## reaction RuF(CO)₂(g) + e⁻ → RuF(CO)⁺(g) + CO(g) + 2e⁻
ωB97M-V//ωB97X-D3(BJ) results
remark: not checked against measurements; unsure, as CCSD(T) disagrees; a ground state's spin is unsure
thermochemical threshold energy at 0 K: 10.63 eV

## CH₃ adsorbed on the Al/Rh-terminated RhAl(110) surface
RPBE//rev-vdW-DF2 results
remark: the same calculation in rev-vdW-DF2 missed its lab check
adsorption energy (negative if bound): -1.36 eV
formation energy (against CH4(g) and H2(g)): 1.02 eV

## the gas-phase dissociative ionization e⁻ + GeH2(NH2)2 → GeH(NH2)2 + H⁺ + 2 e⁻
B2GP-PLYP-D3(BJ)//ωB97X-D3(BJ) results
remark: not checked against measurements
thermochemical threshold energy at 0 K: 16.96 eV

## wurtzite GaN with Zn on 4.17% of the cation sites and Ti on 4.17% of the cation sites, stress-free, one quasi-random Ga44Zn2Ti2N48 cell
DFT (PBEsol) results
remark: the same calculation in HSE06 missed its lab check
theoretical band gap (counting any defect levels): 1.8 eV

## gas-phase DI channel e⁻ + CoFCl₂ → 2e⁻ + CoCl₂⁺ + F
CCSD(T)//ωB97X-D3(BJ) results
remark: not checked against measurements
thermochemical threshold energy at 0 K: 13.50 eV

## α-cristobalite SiO₂(101) surface with a single-silanol density of 4.9 nm⁻², reaction O-Si(nPr)Cl2* + H2O → O-SiCl2(OH)* + C3H8 (co-reactant's ligand exchange; following O-H* + Si(nPr)Cl3 → O-Si(nPr)Cl2* + HCl; the grafted Si is bonded to one O of the surface), 1.63 nm² surface cell
rev-vdW-DF2//r²SCAN+rVV10 results
remark: not checked against measurements
adsorption energy before reaction (negative if bound): -0.70 eV
reaction energy (from the separated reactants to the separated products): -0.87 eV
reaction energy (from the separated reactants to the separated products, at the best site found): -1.08 eV
reaction energy (from the separated reactants to the adsorbed products, before desorption): -1.10 eV
desorption energy of the gaseous product: 0.23 eV

## a-Si₃N₄ surface bearing 4.3 NH₂ groups and 4.3 NH groups per nm², reaction N-H* + Hf(MeCp)2Me(OMe) → N-Hf(MeCp)2(OMe)* + CH4 (Hf(MeCp)2Me(OMe) = methoxo(methyl)bis(methylcyclopentadienyl)hafnium) at a full inhibitor layer of acetic acid (bound by AcOH + NH2* → C2H3O2* + NH3; 4.3 per nm²), less one molecule per cell,, 1.16 nm² supercell
ωB97M-V//r²SCAN+rVV10 results
remark: not checked against measurements; a spectator ligand has slipped on or left its metal; its edge-sharing tetrahedra may be unusually reactive; one patch of a glass that a learned potential made; the slab has a lower form
transition-state energy (relative to the separated reactants): 1.05 eV
activation barrier (from the adsorbed state): 2.27 eV
shift of the transition-state energy by the inhibitor (inhibited less uninhibited surface, each at its best site): 1.08 eV
reaction energy (from the separated reactants to the adsorbed products): -1.11 eV
reaction energy (from the separated reactants to the separated products): -1.08 eV

## AlBrI₂ on Al-terminated gamma-TiAl(110)
detailed balance with unit sticking on r²SCAN+rVV10//rev-vdW-DF2 results
remark: the same calculation in rev-vdW-DF2 missed its lab check on binding energies; some starts fell apart, so it may be short-lived; the slab's lower magnetic state isn't used
log10 of the desorption rate constant in s⁻¹ (200 °C): -6.9
log10 of the desorption rate constant in s⁻¹ (300 °C): -2.7
log10 of the desorption rate constant in s⁻¹ (400 °C): 0.2

## surface reaction CCC(C)O_ads → CCO_ads + C2_ads over Ru(101̄1)
harmonic transition-state theory on RPBE//rev-vdW-DF2 results
log10 of the forward rate constant in s⁻¹ (200 °C): 6.3
log10 of the forward rate constant in s⁻¹ (300 °C): 7.5
log10 of the forward rate constant in s⁻¹ (400 °C): 8.3
log10 of the backward rate constant in s⁻¹ (300 °C, per site at unit coverages): 2.7

## gallium(III) phosphide (GaP), fluorine-for-phosphorus substitution, neutral, F relaxed off-center, resembling a vacancy-interstitial pair
HSE06 hybrid DFT results
distance from F to Ga (the 2 nearest Ga among the neighbors of F and of its starting site): 2.02 Å
stretching force constant between F and Ga (the 2 nearest Ga among the neighbors of F and of its starting site): 2.5 eV/Å²
distance from F to Ga (the 3rd to 4th nearest Ga among the neighbors of F and of its starting site): 2.93 Å
stretching force constant between F and Ga (the 3rd to 4th nearest Ga among the neighbors of F and of its starting site): 0.1 eV/Å²

## the reaction PF2O* → PF2* + O* on Pt(111)
harmonic transition-state theory on optB88-vdW//rev-vdW-DF2 results
remark: the same calculation in rev-vdW-DF2 missed its lab check on barriers
log10 of the forward rate constant in s⁻¹ (200 °C): -9.5
log10 of the forward rate constant in s⁻¹ (300 °C): -5.6
log10 of the forward rate constant in s⁻¹ (400 °C): -2.9
log10 of the backward rate constant in s⁻¹ (300 °C, per site at unit coverages): 2.0

## amorphous In-Ga-Zn-O (In:Ga:Zn = 1:2:1), H atom (neighbours Zn at 1.72 Å (which has 4 O); nearest O at 2.29 and 2.31 Å) with the most spin in its sphere at interstitial H (charge 0; as H on metal; nearest metals Zn at 1.7 Å, Ga at 2.3 Å, Ga at 2.6 Å, Ga at 2.9 Å and Ga at 3.0 Å)
LAK on r²SCAN geometries results
remark: a learned potential made the glass; this form is never the stable one in HSE06
net s spin on the atom (in its PAW sphere): 0.264 electrons